At the DFT-PBE level, hexagonal TaMoN$_{2}$ (P6$_{3}$/mmc, #194) (+1.5% biaxial (10-10) strain at constant perpendicular cell length) shows a density of states within about 0.2 eV of the Fermi level of 0.286 states/eV per atom, an energy relative to the unstrained cell of 12.07 meV/atom and a mean in-plane stress, positive in tension of 12.08 GPa.

According to WC, rhombohedral Na$_{2}$F$_{3}$ (R-3c, #167) (remark: doubtful: it relaxed to a cell whose proportions differ from the given one's by over 8%) has a density of states within about 0.2 eV of the Fermi level of 1.976 states/eV per atom.